Formula	Case	Theory	La 6s character of the excess-electron orbital in the relaxed anion [%]	La 5d character of the excess-electron orbital in the relaxed anion [%]	Excess-electron MO fraction outside the free atoms' occupied AO shells (optimized anion) [%]	RMS orbital radius of the additional electron in the relaxed negative ion [Å]
gaseous LaCl2(NHtBu)	name: (tert-butylamido)dichlorolanthanum	ωB97M-V//ωB97X-D3(BJ)	41	37	20	2.6